amorphous indium-gallium oxide (1:2 In:Ga), O atom (of a hydroxyl; neighbours Ga at 1.91 Å (which has 5 O), Ga at 2.07 Å (5 O), In at 2.31 Å (6 O); H at 1.003 Å; 1.0 Å from the defect) at interstitial H (charge +1; as a hydroxyl; nearest metals Ga at 2.3 Å, Ga at 2.5 Å, Ga at 2.6 Å, In at 2.8 Å and In at 2.9 Å) / HSE06 ΔSCF on r²SCAN geometries (remark: a learned potential made the glass; without the cell's charged background, about 0.2 eV higher per unit of positive charge) / ΔEB(O 1s) with respect to the pristine-film O average: 1.64 eV
HfO2 on Si(001), O atom (bonded to 1 Si at 1.63 Å and 1 Hf at 1.98 Å with an angle of 148°; 3.2 Å from the defect's centre; 0.9 Å into the amorphous HfO2 from the interface) at a Si dangling bond (backed by three Si) (charge -1; 0.3 Å into the Si from the interface) in a stack / PBEsol ΔSCF on HSE06 geometries (remark: atoms' shifts narrowly missed their lab check; one small model of the interface) / ΔBE(O 1s) vs. the interior mean of defect-free amorphous HfO₂: -0.44 eV / initial-state (IS) core-level shift ΔEIS of O 1s, with the mean binding energy inside the defect-free amorphous HfO₂ taken as zero: -0.32 eV / total minus initial-state O 1s BE shift, both measured from the mean line inside the amorphous HfO₂ with the defect absent: -0.12 eV
α-Al2O3 (R-3c), Y on Al's site next to interstitial H, charge +1, atom: O with 1 H at 0.99 Å, 3 Al at 1.93 to 2.19 Å and 1 Y at 2.40 Å, 1.0 Å from the defect / HSE06 ΔSCF on r²SCAN geometries (remark: such values missed their lab check) / O 1s XPS chemical shift relative to the defect-free host: 2.38 eV
Si(100)-(2×1):H with H–Si–Si–H dimers, O atom (in C5H6F3O2; bonded to H and C; donating an H bond to O) of reacted trifluoroacetylacetone (enol) (turned into C5H6F3O2 (with H from the slab, on Si)), θ = 0.85 nm⁻² / r²SCAN ΔSCF on r²SCAN+rVV10 geometries (remark: not checked against measurements; other products may be lower) / core-level O 1s binding-energy shift (relative to O bonded to H and C in gaseous Htfac): -1.95 eV / initial-state part of the O 1s shift (relative to O bonded to H and C in gaseous Htfac): -0.89 eV / final-state (screening) part of the O 1s shift (relative to O bonded to H and C in gaseous Htfac): -1.06 eV
amorphous In-Ga-Zn-O (In:Ga:Zn = 1:1:2), O atom (neighbours Zn at 1.89 Å (which has 4 O), Zn at 1.91 Å (4 O), In at 2.13 Å (6 O)), sample 8, generated by quenching, no defect introduced / LAK ΔSCF on r²SCAN geometries (remark: not checked against measurements; a learned potential made the glass) / ΔEB(O 1s) with respect to the pristine-film O average: -0.57 eV
a-Al₂O₃/a-InGa₃Zn₂O₈ stack, O atom (bonded to 2 Ga at 1.79 to 1.93 Å and 1 In at 2.15 Å; 4.6 Å from the defect's centre; 4.6 Å into the amorphous InGa3Zn2O8 from the interface) at an O vacancy (charge 0; 6.5 Å into the amorphous InGa3Zn2O8 from the interface) in a stack / PBEsol ΔSCF on HSE06 geometries (remark: atoms' shifts narrowly missed their lab check; one small model of the interface; not converged with the cell's size) / ΔBE(O 1s) vs. the interior mean of defect-free amorphous InGa₃Zn₂O₈: -0.53 eV / initial-state (IS) core-level shift ΔEIS of O 1s, with the mean binding energy inside the defect-free amorphous InGa₃Zn₂O₈ taken as zero: -0.61 eV
amorphous In-Ga-Zn-O (In:Ga:Zn = 2:1:1), O atom (neighbours Zn at 2.01 Å (which has 4 O), In at 2.15 Å (6 O), In at 2.16 Å (6 O), In at 2.18 Å (5 O); 2.27 Å from the defect) at an O vacancy holding one H (charge +1; as H on metal; the missing O was bonded to 3 In and 1 Zn; nearest metals In at 2.0 Å, Zn at 2.0 Å, In at 2.3 Å, In at 2.4 Å and Ga at 3.2 Å) / r²SCAN ΔSCF (remark: not checked against measurements; a learned potential made the glass; without the cell's charged background, about 0.2 eV higher per unit of positive charge) / ΔEB(O 1s) with respect to the pristine-film O average: -0.28 eV
amorphous indium-gallium oxide (1:1 In:Ga), O atom (neighbours Ga at 1.83 Å (which has 4 O), Ga at 2.01 Å (6 O), In at 2.11 Å (5 O)), sample 5, generated by quenching, no defect introduced / HSE06 ΔSCF on r²SCAN geometries (remark: not checked against measurements; a learned potential made the glass) / ΔEB(O 1s) with respect to the pristine-film O average: -0.21 eV